With r²SCAN+rVV10, we obtain for a neutral Sn atom on Ga's site in clean (112̄0) surface of GaN (slab model with a 1.14 nm² lateral cell) (remark: this method missed its lab check; may include the trapping of the dopant's carrier) a ΔE_seg, 5th atomic layer → surface layer (< 0 if favourable) of -2.03 eV, a segregation energy from the fifth to the second atomic layer (negative if favorable) of -0.58 eV, a segregation energy from the fifth to the third atomic layer (negative if favorable) of -0.42 eV and a 5th-to-4th-layer segregation energy (negative if favourable) of -0.10 eV.